When Cu(100)-supported Mo3 cluster (lowest form found, unreacted with the surface) is calculated with RPBE (remark: the same calculation in r2SCAN+rVV10 missed its lab check), the cluster binding energy per atom vs. separated adatoms on the surface (positive = bound) is 1.52 eV, the reaction energy for cluster(N) → cluster(N−1) + isolated adatom, all adsorbed is 1.84 eV, the formation energy per atom relative to the bulk metal is 1.95 eV and the E<sub>bind</sub> per atom, free-atom reference (positive = stable) is 3.70 eV. When Pt(111)-supported W3 cluster (lowest form found, unreacted with the surface) is calculated with r²SCAN+rVV10 (remark: this method missed its lab check; the program warned about an electronic state), the cluster binding energy per atom vs. separated adatoms on the surface (positive = bound) is 0.31 eV, the reaction energy for cluster(N) → cluster(N−1) + isolated adatom, all adsorbed is 1.19 eV, the formation energy per atom relative to the bulk metal is 1.67 eV and the E<sub>bind</sub> per atom, free-atom reference (positive = stable) is 6.68 eV. When a 4-atom Cu cluster on θ-TaN(0001) with a full layer of NH in the sites of the next N (lowest form found, unreacted with the surface) is calculated with RPBE (remark: the same calculation in r2SCAN+rVV10 missed its lab check; an idealized termination), the cluster binding energy per atom vs. separated adatoms on the surface (positive = bound) is 0.64 eV, the reaction energy for cluster(N) → cluster(N−1) + isolated adatom, all adsorbed is 0.44 eV, the formation energy per atom relative to the bulk metal is 1.58 eV, the E<sub>bind</sub> per atom, free-atom reference (positive = stable) is 1.46 eV and the splitting energy into 2-atom + 2-atom adsorbed clusters is 0.93 eV. When a 4-atom molybdenum cluster supported on bare β-Mo<sub>2</sub>N(001) (lowest form found, unreacted with the surface) is calculated with PBEsol (remark: the same calculation in r2SCAN+rVV10 missed its lab check), the cluster binding energy per atom vs. separated adatoms on the surface (positive = bound) is 0.83 eV, the formation energy per atom relative to the bulk metal is 1.42 eV and the E<sub>bind</sub> per atom, free-atom reference (positive = stable) is 5.70 eV. When a supported Pd_4 cluster on bare AlN(10-10) (lowest form found, unreacted with the surface) is calculated with HSE06+D3(BJ)//r²SCAN+rVV10 (remark: the same calculation in r2SCAN+rVV10 missed its lab check), the cluster binding energy per atom vs. separated adatoms on the surface (positive = bound) is 0.27 eV, the E<sub>bind</sub> per atom, free-atom reference (positive = stable) is 3.00 eV and the splitting energy into 2-atom + 2-atom adsorbed clusters is 0.63 eV. We ran r²SCAN+rVV10 on a 6-atom Co cluster on bare TiC(100) (lowest form found, unreacted with the surface) (remark: this method missed its lab check) and found that its cluster binding energy per atom vs. separated adatoms on the surface (positive = bound) is 0.97 eV, its E<sub>bind</sub> per atom, free-atom reference (positive = stable) is 3.93 eV and its splitting energy into 3-atom + 3-atom adsorbed clusters is 1.65 eV. When a 5-atom W cluster on hydroxylated α-Al2O3(0001), with 15.3 bridging OH per nm² (lowest form found, unreacted with the surface) is calculated with r²SCAN+rVV10 (remark: this method missed its lab check; rests on an intact structure that is metastable against reacting with the surface), the cluster binding energy per atom vs. separated adatoms on the surface (positive = bound) is 3.65 eV, the formation energy per atom relative to the bulk metal is 3.79 eV, the E<sub>bind</sub> per atom, free-atom reference (positive = stable) is 4.56 eV and the splitting energy into 3-atom + 2-atom adsorbed clusters is 6.62 eV. When Pd_2 on clean Ti-terminated TiN(111) (lowest form found, unreacted with the surface) is calculated with PBEsol (remark: the same calculation in r2SCAN+rVV10 missed its lab check; includes a change of the slab's own moment; the program warned about an electronic state; the slab's magnetism may be an artefact), the cluster binding energy per atom vs. separated adatoms on the surface (positive = bound) is 0.09 eV and the reaction energy for cluster(N) → cluster(N−1) + isolated adatom, all adsorbed is 0.17 eV. We ran RPBE on a supported Pt_3 cluster on bare TaC(100) (lowest form found, unreacted with the surface) (remark: the same calculation in r2SCAN+rVV10 missed its lab check) and found that its cluster binding energy per atom vs. separated adatoms on the surface (positive = bound) is 0.34 eV, its reaction energy for cluster(N) → cluster(N−1) + isolated adatom, all adsorbed is 0.52 eV, its formation energy per atom relative to the bulk metal is 0.34 eV and its E<sub>bind</sub> per atom, free-atom reference (positive = stable) is 4.49 eV. When Al_5/Gr (lowest form found, unreacted with the surface) is calculated with PBEsol (remark: the same calculation in r2SCAN+rVV10 missed its lab check; a larger cell may hold a lower, longer shape), the cluster binding energy per atom vs. separated adatoms on the surface (positive = bound) is 0.80 eV, the reaction energy for cluster(N) → cluster(N−1) + isolated adatom, all adsorbed is 1.91 eV, the formation energy per atom relative to the bulk metal is 1.74 eV, the E<sub>bind</sub> per atom, free-atom reference (positive = stable) is 2.06 eV and the splitting energy into 3-atom + 2-atom adsorbed clusters is 2.95 eV. When Ru_2 on H-terminated Si(100)-(2×1), one H per dimer atom (lowest form found, including any reaction with the surface) is calculated with PBEsol (remark: the same calculation in r2SCAN+rVV10 missed its lab check; an atom lies within the surface; it reacts with the surface, and a lower structure may well be missing), the cluster binding energy per atom vs. separated adatoms on the surface (positive = bound) is 0.58 eV, the formation energy per atom relative to the bulk metal is 1.53 eV and the E<sub>bind</sub> per atom, free-atom reference (positive = stable) is 6.23 eV. When W(110)-supported Ir3 cluster (lowest form found, unreacted with the surface) is calculated with RPBE (remark: the same calculation in r2SCAN+rVV10 missed its lab check), the cluster binding energy per atom vs. separated adatoms on the surface (positive = bound) is 0.06 eV, the reaction energy for cluster(N) → cluster(N−1) + isolated adatom, all adsorbed is 0.23 eV, the formation energy per atom relative to the bulk metal is -0.52 eV and the E<sub>bind</sub> per atom, free-atom reference (positive = stable) is 7.05 eV. When a 4-atom Mo cluster on Ru(0001) (lowest form found, unreacted with the surface) is calculated with PBEsol (remark: the same calculation in r2SCAN+rVV10 missed its lab check), the cluster binding energy per atom vs. separated adatoms on the surface (positive = bound) is 0.07 eV, the reaction energy for cluster(N) → cluster(N−1) + isolated adatom, all adsorbed is 0.13 eV, the formation energy per atom relative to the bulk metal is 0.95 eV, the E<sub>bind</sub> per atom, free-atom reference (positive = stable) is 6.17 eV and the splitting energy into 2-atom + 2-atom adsorbed clusters is 0.59 eV. We ran rev-vdW-DF2 on a 5-atom Sb cluster on monolayer WSe2 (lowest form found, unreacted with the surface) (remark: the same calculation in r2SCAN+rVV10 missed its lab check) and found that its cluster binding energy per atom vs. separated adatoms on the surface (positive = bound) is 2.12 eV, its reaction energy for cluster(N) → cluster(N−1) + isolated adatom, all adsorbed is 1.55 eV, its E<sub>bind</sub> per atom, free-atom reference (positive = stable) is 2.42 eV and its splitting energy into 3-atom + 2-atom adsorbed clusters is 2.12 eV. We ran HSE06+D3(BJ)//r²SCAN+rVV10 on a 4-atom Mo cluster on α-cristobalite SiO2(101) with 4.9 F per nm² (lowest form found, unreacted with the surface) (remark: the same calculation in r2SCAN+rVV10 missed its lab check; rests on an intact structure that is metastable against reacting with the surface) and found that its cluster binding energy per atom vs. separated adatoms on the surface (positive = bound) is 1.92 eV, its E<sub>bind</sub> per atom, free-atom reference (positive = stable) is 2.25 eV and its splitting energy into 2-atom + 2-atom adsorbed clusters is 3.14 eV. When Pd_6 supported on single-layer h-BN (lowest form found, unreacted with the surface) is calculated with rev-vdW-DF2 (remark: the same calculation in r2SCAN+rVV10 missed its lab check; the program warned about an electronic state), the cluster binding energy per atom vs. separated adatoms on the surface (positive = bound) is 1.11 eV, the reaction energy for cluster(N) → cluster(N−1) + isolated adatom, all adsorbed is 1.54 eV, the formation energy per atom relative to the bulk metal is 1.78 eV, the E<sub>bind</sub> per atom, free-atom reference (positive = stable) is 2.24 eV, the splitting energy into 4-atom + 2-atom adsorbed clusters is 2.42 eV and the splitting energy into 3-atom + 3-atom adsorbed clusters is 3.28 eV. When Ag_2 on single-layer MoS<sub>2</sub> (lowest form found, unreacted with the surface) is calculated with r²SCAN+rVV10 (remark: this method missed its lab check), the cluster binding energy per atom vs. separated adatoms on the surface (positive = bound) is 0.51 eV, the reaction energy for cluster(N) → cluster(N−1) + isolated adatom, all adsorbed is 1.02 eV, the formation energy per atom relative to the bulk metal is 1.79 eV and the E<sub>bind</sub> per atom, free-atom reference (positive = stable) is 1.38 eV. We ran PBEsol on a 6-atom Al cluster on bare monoclinic HfO2(-111) (lowest form found, unreacted with the surface) (remark: the same calculation in r2SCAN+rVV10 missed its lab check; rests on an intact structure that is metastable against reacting with the surface) and found that its cluster binding energy per atom vs. separated adatoms on the surface (positive = bound) is 0.67 eV and its reaction energy for cluster(N) → cluster(N−1) + isolated adatom, all adsorbed is 1.08 eV. When Co(0001)-supported In4 cluster (lowest form found, unreacted with the surface) is calculated with r²SCAN+rVV10 (remark: this method missed its lab check), the cluster binding energy per atom vs. separated adatoms on the surface (positive = bound) is 0.08 eV, the reaction energy for cluster(N) → cluster(N−1) + isolated adatom, all adsorbed is 0.17 eV, the E<sub>bind</sub> per atom, free-atom reference (positive = stable) is 3.28 eV and the splitting energy into 2-atom + 2-atom adsorbed clusters is 0.24 eV. We ran r²SCAN+rVV10 on Cu_4 on clean tetragonal W<sub>2</sub>N(001) (β-Mo<sub>2</sub>N structure) (lowest form found, unreacted with the surface) (remark: this method missed its lab check; the program warned about an electronic state; the slab's magnetism may be an artefact; the surface is metastable, as it has a lower form) and found that its cluster binding energy per atom vs. separated adatoms on the surface (positive = bound) is 0.05 eV, its reaction energy for cluster(N) → cluster(N−1) + isolated adatom, all adsorbed is 0.24 eV, its formation energy per atom relative to the bulk metal is 0.19 eV, its E<sub>bind</sub> per atom, free-atom reference (positive = stable) is 3.95 eV and its splitting energy into 2-atom + 2-atom adsorbed clusters is 1.31 eV. We ran rev-vdW-DF2 on a 5-atom cobalt cluster supported on bare β-Si<sub>3</sub>N<sub>4</sub>(0001) (lowest form found, unreacted with the surface) (remark: the same calculation in r2SCAN+rVV10 missed its lab check; the surface is metastable, as it has a lower form) and found that its cluster binding energy per atom vs. separated adatoms on the surface (positive = bound) is -0.03 eV, its formation energy per atom relative to the bulk metal is 0.68 eV, its E<sub>bind</sub> per atom, free-atom reference (positive = stable) is 4.49 eV and its splitting energy into 3-atom + 2-atom adsorbed clusters is -0.60 eV. We ran r²SCAN+rVV10 on Mo(110)-supported Ti3 cluster (lowest form found, unreacted with the surface) (remark: this method missed its lab check) and found that its cluster binding energy per atom vs. separated adatoms on the surface (positive = bound) is 0.18 eV, its reaction energy for cluster(N) → cluster(N−1) + isolated adatom, all adsorbed is 0.42 eV, its formation energy per atom relative to the bulk metal is -0.15 eV and its E<sub>bind</sub> per atom, free-atom reference (positive = stable) is 5.03 eV. We ran PBEsol on a supported Ta_2 cluster on bare MgO(100) (lowest form found, unreacted with the surface) (remark: the same calculation in r2SCAN+rVV10 missed its lab check) and found that its cluster binding energy per atom vs. separated adatoms on the surface (positive = bound) is 2.26 eV, its reaction energy for cluster(N) → cluster(N−1) + isolated adatom, all adsorbed is 4.53 eV, its formation energy per atom relative to the bulk metal is 4.46 eV and its E<sub>bind</sub> per atom, free-atom reference (positive = stable) is 4.47 eV. We ran RPBE on a 6-atom W cluster on Ti(0001) (lowest form found, unreacted with the surface) (remark: the same calculation in r2SCAN+rVV10 missed its lab check; rests on an intact structure that is metastable against reacting with the surface; the slab's magnetism may be an artefact) and found that its cluster binding energy per atom vs. separated adatoms on the surface (positive = bound) is 0.96 eV, its reaction energy for cluster(N) → cluster(N−1) + isolated adatom, all adsorbed is 1.11 eV, its formation energy per atom relative to the bulk metal is 1.29 eV, its E<sub>bind</sub> per atom, free-atom reference (positive = stable) is 6.37 eV, its splitting energy into 4-atom + 2-atom adsorbed clusters is 1.27 eV and its splitting energy into 3-atom + 3-atom adsorbed clusters is 1.16 eV. We ran r²SCAN+rVV10 on a supported Pt_2 cluster on bare GaN(10-10) (lowest form found, unreacted with the surface) (remark: this method missed its lab check) and found that its cluster binding energy per atom vs. separated adatoms on the surface (positive = bound) is 0.32 eV, its reaction energy for cluster(N) → cluster(N−1) + isolated adatom, all adsorbed is 0.64 eV, its formation energy per atom relative to the bulk metal is 1.71 eV and its E<sub>bind</sub> per atom, free-atom reference (positive = stable) is 4.40 eV. When a 6-atom In cluster on Ta(110) (lowest form found, unreacted with the surface) is calculated with r²SCAN+rVV10 (remark: this method missed its lab check; a larger cell may hold a lower, longer shape), the cluster binding energy per atom vs. separated adatoms on the surface (positive = bound) is 0.27 eV, the reaction energy for cluster(N) → cluster(N−1) + isolated adatom, all adsorbed is 0.40 eV, the E<sub>bind</sub> per atom, free-atom reference (positive = stable) is 3.45 eV, the splitting energy into 4-atom + 2-atom adsorbed clusters is 0.60 eV and the splitting energy into 3-atom + 3-atom adsorbed clusters is 0.59 eV. We ran r²SCAN+rVV10 on Co_3 on ML 1T-SnS<sub>2</sub> (lowest form found, including any reaction with the surface) (remark: this method missed its lab check; an atom lies within the surface; it reacts with the surface, and a lower structure may well be missing; its magnetic state differs between methods) and found that its cluster binding energy per atom vs. separated adatoms on the surface (positive = bound) is 0.35 eV and its E<sub>bind</sub> per atom, free-atom reference (positive = stable) is 4.32 eV. When a 6-atom Ti cluster on bare ZrN(100) (lowest form found, unreacted with the surface) is calculated with r²SCAN+rVV10 (remark: this method missed its lab check; its magnetic state differs between methods), the cluster binding energy per atom vs. separated adatoms on the surface (positive = bound) is 1.07 eV, the reaction energy for cluster(N) → cluster(N−1) + isolated adatom, all adsorbed is 1.63 eV, the formation energy per atom relative to the bulk metal is 0.65 eV, the E<sub>bind</sub> per atom, free-atom reference (positive = stable) is 4.23 eV, the splitting energy into 4-atom + 2-atom adsorbed clusters is 1.49 eV and the splitting energy into 3-atom + 3-atom adsorbed clusters is 2.40 eV. We ran r²SCAN+rVV10 on a 5-atom Au cluster on Ag(111) (lowest form found, unreacted with the surface) (remark: this method missed its lab check; a larger cell may hold a lower, longer shape) and found that its cluster binding energy per atom vs. separated adatoms on the surface (positive = bound) is 0.27 eV, its reaction energy for cluster(N) → cluster(N−1) + isolated adatom, all adsorbed is 0.48 eV, its formation energy per atom relative to the bulk metal is 0.45 eV, its E<sub>bind</sub> per atom, free-atom reference (positive = stable) is 3.37 eV and its splitting energy into 3-atom + 2-atom adsorbed clusters is 0.67 eV. We ran r²SCAN+rVV10 on W_5/CoSi<sub>2</sub>(111) (bare, Si-Co-Si-terminated) (lowest form found, unreacted with the surface) (remark: this method missed its lab check; rests on an intact structure that is metastable against reacting with the surface) and found that its cluster binding energy per atom vs. separated adatoms on the surface (positive = bound) is -0.84 eV, its reaction energy for cluster(N) → cluster(N−1) + isolated adatom, all adsorbed is -1.28 eV, its formation energy per atom relative to the bulk metal is 1.46 eV, its E<sub>bind</sub> per atom, free-atom reference (positive = stable) is 6.89 eV and its splitting energy into 3-atom + 2-atom adsorbed clusters is 0.96 eV.